Simulation summary

Calculations on an In atom (neighbours O at 2.06, 2.07, 2.14, 2.15, 2.37 and 2.45 Å; nearest metal Ga at 2.97 Å) in amorphous In-Ga-Zn oxide (In:Ga:Zn = 2:2:1) (defect-free, quenched sample 6) with HSE06 ΔSCF on r2SCAN geometries (remark: not checked against measurements; a learned potential made the glass) yield a ΔEB(In 3d) with respect to the pristine-film In average of -0.09 eV.